Simulation summary

* unsupported 8-cation-layer HfO2 (100) slab cleaved from the tetragonal P42/nmc phase, 1 O replaced with 1 NH per face per 37 Å² surface unit cell, indices based on a 3.6 × 3.6 × 5.2 Å unit cell: r2SCAN+rVV10 (remark: not checked against measurements; it may have no barrier to the lower form; only metastable) effective coordination number in cation layer 3 (counted from the surface, mean of both faces) 7.2